With r2SCAN+rVV10, we obtain for CFLaN2 in Cmcm, #63 a net magnetic moment of 0.00 μB per atom.
With r2SCAN+U, with HSE06's ε∞, we obtain for FeO4P in Cmcm, #63 a highest vibration at Γ, with the longitudinal shift of 1192 cm⁻¹ and a static birefringence of 0.515.
Calculations on the (221) facet of sinoite (N2OSi2) with DFT-r2SCAN (remark: may be polar) yield a surface energy of 2.62 J/m².
With DFT-PBEsol, we obtain for Er5InNi2 in I4/mcm, #140 a density of 9.69 g/cm³, an energy above competing phases of 32 meV/atom and a states at Fermi level of 1.01 per eV per atom.
With r2SCAN+rVV10, we obtain for Cd2Ge2As3P in C2 a density of 5.37 g/cm³, an energy above competing phases of 2 meV/atom and a cohesive energy of 3.08 eV/atom.
With DFT-r2SCAN, we obtain for the (21-31) facet of Hf2Ir3V in R-3m, #166 a surface energy of 2.62 J/m².
With HSE06+D3, we obtain for S2Si in Fdd2, #43 a computed band gap of 4.22 eV.
Calculations on half-Heusler RhScTe with strained cells' levels (r2SCAN, without spin-orbit coupling) yield an electrons' deformation potential of 2.1 eV.
With DFT-r2SCAN, we obtain for In2NY4 in I4/mmm, #139 a net magnetic moment of 0.00 μB per atom.
Calculations on η-MgZn2 with DFT-r2SCAN yield a computed band gap of 0.00 eV. In the lab, it shows a band gap of 0 eV (metallic, no gap).
With B3LYP, we obtain for BaO2Zn in P3121, #152 a static dielectric constant of 14.4.
Calculations on CdO3Zn2 in Cc, #9 with DFT-r2SCAN yield a density of 6.15 g/cm³, an energy above competing phases of 47 meV/atom and a cohesive energy of 3.55 eV/atom.